reaction Cu(hfac)2* → Cu(CF3C(O)CC(CF3)O)(hfac)* + H* on Al/Cu-terminated θ-CuAl2(101), hfac: hexafluoroacetylacetonate | harmonic transition-state theory on optB88-vdW//rev-vdW-DF2 (remark: the same calculation in rev-vdW-DF2 missed its lab check on barriers; a bond is so stretched that an adsorbate may be little more than its pieces; the surface itself rearranges; the barrier may be far too high, as the path may not begin at the reactant's lowest pose; it probably has a faster way to split) | log10 of the forward rate constant in s⁻¹ at 200 °C -1.9 | log10 of the forward rate constant in s⁻¹ at 300 °C 0.6 | log10 of the forward rate constant in s⁻¹ at 400 °C 2.4
GaF3(01-12) with one added GaF3 unit, reaction Ga(OCH3)2* + F* + CH3OH(g) → Ga(OCH3)3* + HF(g) at the added Ga atom (originally bonded to 6 F), 2.01 nm² cell | r2SCAN+rVV10 (remark: not checked against measurements) | ΔE of ligand uptake -0.11 eV
amorphous mixed oxide of indium, gallium and zinc in the atomic proportions 3:2:1, nearest metal to an H on metal at an O vacancy holding one H (charge -1; with two electrons trapped on metals) | r²SCAN (remark: such values missed their lab check; a learned potential made the glass; most sites may ionize in a larger cell; some sites include a lasting rearrangement of the glass; most sites are probably less stable than at charge +1) | average absolute value of e²qQ/h (C_Q) for ⁶⁷Zn at 4 such sites occupied by zinc 16.9 MHz | min abs(C_Q) of ⁶⁷Zn over 4 sites where the atom is Zn 7.8 MHz | largest absolute ⁶⁷Zn quadrupole coupling constant C_Q among 4 sites occupied by Zn 29.5 MHz | standard deviation (1σ) of the magnitude of the ⁶⁷Zn quadrupolar coupling constant C_Q over 4 Zn sites 9.3 MHz | ⁷¹Ga nuclear quadrupole coupling constant C_Q (mean absolute value, 15 sites with Ga in that position) 21.6 MHz | minimum absolute ⁷¹Ga quadrupolar coupling constant C_Q among 15 sites where that atom is Ga 10.2 MHz
reaction AlH(Me-amd)* → Al(Me-amd)* + H* on Al/Ru-terminated RuAl(110), Me-amd: N,N'-dimethylacetamidinate | harmonic transition-state theory on rev-vdW-DF2 (remark: this method missed its lab check on barriers) | log10 of the forward rate constant in s⁻¹ at 200 °C 11.5 | log10 of the forward rate constant in s⁻¹ at 300 °C 11.8 | log10 of the forward rate constant in s⁻¹ at 400 °C 12.1
amorphous ternary oxide containing indium and zinc in a mole ratio of 5 to 1, Zn atom (bonded to 4 O at 1.93 to 1.98 Å), no defects, quench #7 | LAK on r2SCAN geometries (remark: such values missed their lab check; a learned potential made the glass) | zinc-67 quadrupolar coupling C_Q 12.1 MHz
bare Ir(111) surface, N atom (in C4H12N2Ti; bonded to 2 C and Ti) of the adsorbed product of the step Ti(NMe2)3* → Ti(NMe2)2* + NMe2* (earlier: Ti(NMe2)4 dissociates at its bond to NMe2), 0.98 nm⁻² coverage | r2SCAN on r2SCAN+rVV10 geometries (remark: the product may have lower forms) | ground-state Bader charge of N -1.26 e | Bader atomic charge q(N) in the core-hole final state, hole charge counted -1.19 e | Bader electron gain ΔN of the adsorbate in response to core ionization (overestimates the transferred charge) 0.79
InAs(110), clean surface, band of the As-Si stretch of Si bonded to As and three C (one mode per cell) at the reacting site after the step SiMe3(NMe2) → SiMe3* + NMe2*, cell covering 1.6 square nanometres | rev-vdW-DF2 (remark: the product may have lower forms) | ω_harm 328 cm-1
step HCOOH* → COOH* + H* on hfac-precovered Ru(0001) (1.3 hfac/nm²), 1.59 nm² cell, hfac: hexafluoroacetylacetonate | harmonic transition-state theory on optB88-vdW//rev-vdW-DF2 (remark: the same calculation in rev-vdW-DF2 missed its lab check on clean surfaces' barriers; any barrier to entering the layer is left out) | log10 of the reactive sticking coefficient at 300 °C, neglecting site blocking by the layer 0.0
A-type La2O3, substitutional N impurity at the O site (N_O), total magnetic moment 1 μB for q = +6 and 0 μB for q = +5, metastable configuration at q = +5 | HISS (remark: it has rearranged away from the named sites; one charge is never the lowest (negative U); an unsure charge correction; such values missed their lab check) | photon energy of vertical emission on electron capture at charge +6, if radiative 3.13 eV
amorphous ternary oxide containing indium and zinc in a mole ratio of 2 to 1, Zn atom (bonded to 5 O at 2.02 to 2.24 Å), no defects, quench #8 | LAK on r2SCAN geometries (remark: such values missed their lab check; a learned potential made the glass) | zinc-67 quadrupolar coupling C_Q -14.8 MHz
reaction CHC* → CH* + C* on Al-terminated D023-ZrAl3(110) | harmonic transition-state theory on RPBE//rev-vdW-DF2 (remark: the saddle has no imaginary mode on a rigid slab) | log10 of the forward rate constant in s⁻¹ at 200 °C -0.4 | log10 of the forward rate constant in s⁻¹ at 300 °C 2.0 | log10 of the forward rate constant in s⁻¹ at 400 °C 3.6 | log10 kb (s⁻¹ per site, unit coverages) at 300 °C 2.0
amorphous In-Ga-Zn oxide (In:Ga:Zn = 1:1:4), O atom (bonded to 1 In, 1 Ga and 2 Zn; 3.65 Å from the defect) at an O vacancy holding two H (charge +2; as one H on metal and a hydroxyl; the missing O was bonded to 2 In and 2 Zn; nearest metals In at 1.9 Å, Zn at 2.1 Å, Zn at 2.2 Å, Ga at 3.1 Å and In at 3.2 Å) | r²SCAN (remark: not checked against measurements; a learned potential made the glass; without the cell's charged background, about 0.2 eV higher per unit of positive charge; with the core hole its sign may differ) | initial-state O 1s core-level binding energy shift relative to the O average in the defect-free film -0.09 eV | defect-induced initial-state shift in the O 1s binding energy of the same atom -0.01 eV
gas-phase ligand exchange between TiF4 and Ga(CH3)3 to form Ti(CH3)F3 and Ga(CH3)2F | PW6B95-D3(BJ) on a saddle from the learned potential OrbMol-v2 (remark: not checked against measurements; DFT didn't confirm this saddle) | saddle-point electronic energy relative to the reactant asymptote on the singlet PES (step 2 of 2) -5.8 kJ mol⁻¹
As2Se3 (amorphous), reaction As-Se + H2 → As-H + H-Se of one molecule with one As-Se bond, breaking one 2.67 Å bond, chosen for its low saddle-point energy, between an attacked As with 3 Se ligands and a leaving Se linking 2 As at an angle of 108° | r2SCAN+rVV10 (remark: this method missed its lab check on reaction energies; a learned potential made the glass) | reaction free energy (25 °C, 1 bar of each gas) 1.06 eV | reaction free energy (400 °C, 1 bar of each gas) 1.53 eV | reaction free energy (900 °C, 1 bar of each gas) 2.14 eV
MoS2 (6L, AbA-BcB-AbA-BcB-CaC-BcB), stacking order: bottom → top, anions: uppercase | rev-vdW-DF2 with spin-orbit coupling (remark: not checked against measurements) | energy of the valence band top at the Gamma point measured from the vacuum level above -5.504 eV | VBM weight on layer 1 from the bottom 1 % | VBM weight on layer 2 from the bottom 6 % | VBM weight on layer 3 from the bottom 14 % | VBM weight on layer 4 from the bottom 33 % | VBM weight on layer 5 from the bottom 38 %
wurtzite AlN (P63mc), Ge on Al's site next to O on N's site, charge -1, spin 1/2, about C1 symmetry, nucleus: O with 3 Al at 1.77 to 1.84 Å, part of the defect, 2.59 Å from the atom with the most spin | r2SCAN on HSE06 geometries (remark: this charge is never the stable one; in a test radical the isotropic part was over 25% off the all-electron value) | ¹⁷O Fermi contact term 1.83 MHz | axial component of the ¹⁷O hyperfine tensor, (A∥ − A_iso)/2 -3.60 MHz
gaseous SiI(NMe2)3, name: tris(dimethylamino)iodosilane | G0W0@ωB97X-D3(BJ)//ωB97X-D3(BJ) (remark: not checked against measurements) | BE of occupied level 13 (levels counted from the highest, degeneracies grouped) 20.4 eV | BE of occupied level 14 (levels counted from the highest, degeneracies grouped) 20.6 eV | BE of occupied level 15 (levels counted from the highest, degeneracies grouped) 21.0 eV | BE of occupied level 16 (levels counted from the highest, degeneracies grouped) 23.0 eV | BE of occupied level 17 (levels counted from the highest, degeneracies grouped) 27.6 eV | BE of occupied level 18 (levels counted from the highest, degeneracies grouped) 28.2 eV
HfO2 (Pca21), La on Hf's site next to interstitial H, charge -1, spin 1/2, about C1 symmetry, nucleus: O with 4 Hf at 2.10 to 2.29 Å and 1 H at 2.22 Å, 2.22 Å from the atom with the most spin | r2SCAN on HSE06 geometries (remark: this charge is never the stable one; the electron may be partly the host's own; in a test radical the isotropic part was over 25% off the all-electron value) | ¹⁷O Fermi contact term -35.7 MHz | axial component of the ¹⁷O hyperfine tensor, (A∥ − A_iso)/2 -7.99 MHz
p(2×2) asymmetric-dimer reconstruction of clean Ge(100), surface Ge atom (bonded to 3 Ge, and to Ru of the adsorbate; 0.5 Å below the adsorbate-free surface's top heavy atom; one of 2 alike) beside intact adsorbed Ru(EtCp)2, 0.78 nm⁻² coverage | r2SCAN ΔSCF on r2SCAN+rVV10 geometries (remark: its lab check passed, but had no case like this; partly dissociated, with a bond stretched by over 18%; a 3p hole stands in for the 3d one) | Ge 3d5/2 BE (vs. E_vac of the adsorbate-free surface, one-point calibration to experiment) 33.69 eV | germanium 3d5/2 core-electron binding energy shift (ΔCEBE) from the same level in the substrate -0.11 eV | Ge 3d5/2 XPS shift due to initial-state effects, measured from the substrate's own peak 0.07 eV | ΔBE_final(Ge 3d5/2) vs. substrate peak -0.18 eV
amorphous In-Ga-Zn oxide (In:Ga:Zn = 10:1:1), In atom (bonded to 5 O; 3.95 Å from the defect) (the lower in coupling of 2 such) at an O vacancy (charge +2; the missing O was bonded to 4 In; nearest metals In at 2.1 Å, In at 2.4 Å, In at 2.4 Å, In at 2.7 Å and In at 3.6 Å) | LAK on r2SCAN geometries (remark: such values missed their lab check, which had only other elements; a learned potential made the glass) | C_Q(¹¹⁵In) -224 MHz
dissociation of adsorbed CH3NC into CH2NC* and H* on Ni-terminated δ-Ni2Si(100) (lattice parameters b < a < c) bearing 15.3 Si atoms per nm², 1.05 nm² of surface per periodic cell | r2SCAN+rVV10//rev-vdW-DF2 (remark: not checked against measurements) | ΔE of reaction with adsorbates at infinite separation 0.10 eV
reaction 5 MoH2Cp2(g) + 6 SiH2I2(g) → Mo5Si3(s) + 10 CpH(g) + 3 SiI4(g) + 6 H2(g) | optB88-vdW//rev-vdW-DF2 (remark: this method missed its lab check, putting depositions too far uphill) | reaction energy (electronic) -2.18 eV | free energy of reaction, ΔGr, at 200 °C and a partial pressure of 1 bar for each gas -7.21 eV | free energy of reaction, ΔGr, at 300 °C and a partial pressure of 1 bar for each gas -8.30 eV | free energy of reaction, ΔGr, at 400 °C and a partial pressure of 1 bar for each gas -9.37 eV
aqueous cleavage of the Si-N bond of SiCl(OH)2-NHSiH3 (a cluster model of nitride with leftover Cl) by HO2⁻ (keeping its O-O bond), 3 additional explicit water molecules, 1 M etchant, associative mechanism | ωB97M-V/SMD//B3LYP-D4 (remark: this method missed its lab check; ωB97M-V's Si-N barriers are far below those from measured etch rates) | Δ‡G at 25 °C (greatest increase from the reactants or any preceding local minimum) 64.5 kJ mol⁻¹ | per-bond log10 TST rate (rate in s⁻¹) for 1 M etchant at T = 25 °C 1.5 | common logarithm of the per-bond second-order rate constant k2 in L mol⁻¹ s⁻¹ (Eyring theory, 25 °C, infinite dilution) 7.9
reactant complex of the gas-phase oxidative addition Rh(EtCp) + CH3OH → RhH(CH3O)(EtCp), 2S+1 = 3 | ωB97X-D3(BJ) | d(O–H) for the bond broken by the reaction 0.96 Å | MBO(O–H) for the bond broken during the reaction 0.96 | r(Rh–O) for the bond made in the reaction 2.24 Å | Rh-O Mayer bond order (bond formed by the reaction) 0.20 | r(Rh–H) for the bond made in the reaction 2.76 Å | Rh-H Mayer bond order (bond formed by the reaction) 0.00